* La2Ni2Sn [P4/mbm], (100) surface, 7.5 Å film: HSE12 theoretical bandgap 0.00 eV
* As2 Ba1 Mn1 O8 [C2/m, no. 12]: PBEsol+SOC (remark: not the ground state) theoretical bandgap 0.80 eV
* Cd2 Hg1 S1 Se2 [P3m1, no. 156]: vdW-DF-cx theoretical bandgap 0.00 eV
* (110)-oriented intermetallic TaPdZn₂ surface [P4/mmm, no. 123], 4.1 Å thin film: r2SCAN+SOC theoretical bandgap 0.00 eV
* cesium uranium oxide Cs₂UO₄ [I4/mmm, no. 139], (100) surface plane, 6.6 Å thin film: HSEsol theoretical bandgap 2.45 eV
* ZnCd5S2SeTe3 [Cm]: GW (G0W0@r2SCAN) theoretical bandgap 1.29 eV
* Bi1 S3 Sb1 [C2/m, no. 12], 2D slab, 1 layer thick: vdW-DF2 theoretical bandgap 1.23 eV
* Pd2Sn3 [P63/mmc]: HISS theoretical bandgap 0.00 eV
* zirconium niobium antimonide ZrNbSb [Pnma, no. 62], (100) surface plane, 3.7 Å thin film: r2SCAN meta-GGA theoretical bandgap 0.00 eV
* intermetallic Ba₃LaIn₄ [P4/mmm, no. 123]: HSE06 hybrid DFT theoretical bandgap 0.00 eV
* (100)-oriented intermetallic MgNiSn₂ surface [Cmmm, no. 65], 6.9 Å thin film: HSE12s theoretical bandgap 0.00 eV
* lanthanum ruthenium selenide La₅RuSe₄ [I4/m, no. 87], (110) surface plane, 13.4 Å thin film: HSE06 hybrid DFT theoretical bandgap 0.00 eV
* Pb2Sn4S3Se3 [P2/m], (110) surface, 10.8 Å film: DFT-LDA theoretical bandgap 0.33 eV
* tungsten titanium oxide WTi₂O₆, (10-10)-oriented film, thickness: approx. 13 Å, indexing: ordered cell, substitution: Nb for outermost Ti: LDA+U theoretical bandgap 0.00 eV
* UPt3 [P63/mmc], (0001) surface, 7.4 Å film: DFT-LDA theoretical bandgap 0.00 eV; vs observed: bulk UPt3 (P63/mmc): band gap 0 eV (a metal, no gap)
* Cd2 Hg2 S2 Se3 Zn1 [Cm, no. 8]: HSE06 hybrid DFT theoretical bandgap 1.00 eV